DFT results

Crystal & Space group & Case & Method & Remark & Result & expt. \\
\hline
ordered GaSb$_{0.5}$As$_{0.5}$ & Ima2, No. 46 & - & HSE06 & doubtful: a label or description may not fit the structure that was computed & theoretical energy band gap 0.56 eV & GaSb0.5As0.5 (alloy, F-43m): band gap = 0.81 eV \\
CH3Cl & Cmc21 & at 1.5 GPa & HSE06+D3 & - & longest C–X distance (X = first-shell neighbor) 1.086 angstrom; ΔV/V -12.66 % & - \\
ZrSiTe & - & sheet & LDA & without LO-TO splitting & maximum zone-center phonon frequency (no LO-TO splitting) 340 cm^-1 & - \\
Zr$_{3}$Sn & Cmcm, No. 63 & on the lattice of Ti3Sn & r2SCAN & - & mean NN distance 2.811 angstrom; Zr-site bond length averaged over the 12 nearest neighbours 2.940 angstrom & - \\
MoFe$_{4}$Au & F-43m, No. 216 & - & MACE-MPA-0 (machine-learned potential) & - & formation energy per atom 0.08 eV per atom & - \\
HfZrMo$_{4}$O$_{16}$ & C2, No. 5 & at 20 GPa & r2SCAN & - & m$_{h}$* (harmonic average over directions) 2.660 m_0 & - \\
CdSeO$_{4}$ & Cmcm, No. 63 & - & HSE06 & - & theoretical minimum direct band gap 4.263 eV & - \\
W5Al & C2/m & - & PET-OMat-S (machine-learned potential) & - & cell volume per atom 16.0 A^3/atom & - \\